DFT results

CaLa2MgIr (space group P4/mmm) by r2SCAN => ω_p 3.17 eV, rms Fermi velocity ⟨v_F²⟩^(1/2) 4.80 ×10⁵ m/s, resistivity–mean free path product (ρλ) 25.3 ×10⁻¹⁶ Ω m², lowest plasma frequency ω_p 2.70 eV, ħω_p (max) 3.38 eV, resistivity–mean free path product along the best axis 22.6 ×10⁻¹⁶ Ω m²
YCuGa2 (space group Cmmm) by r2SCAN => ω_p 5.40 eV, rms Fermi velocity ⟨v_F²⟩^(1/2) 6.80 ×10⁵ m/s, resistivity–mean free path product (ρλ) 12.0 ×10⁻¹⁶ Ω m², lowest plasma frequency ω_p 4.82 eV, ħω_p (max) 5.70 eV, resistivity–mean free path product along the best axis 10.5 ×10⁻¹⁶ Ω m²
Fe5Ni2Pt (space group I4/mmm) by r2SCAN => ω_p 5.93 eV, rms Fermi velocity ⟨v_F²⟩^(1/2) 5.27 ×10⁵ m/s, resistivity–mean free path product (ρλ) 9.13 ×10⁻¹⁶ Ω m², lowest plasma frequency ω_p 5.56 eV, ħω_p (max) 6.10 eV, resistivity–mean free path product along the best axis 7.97 ×10⁻¹⁶ Ω m²
B2 UAs by r2SCAN => ω_p 1.41 eV, rms Fermi velocity ⟨v_F²⟩^(1/2) 3.11 ×10⁵ m/s, resistivity–mean free path product (ρλ) 84.4 ×10⁻¹⁶ Ω m², spin polarization of the current 10 %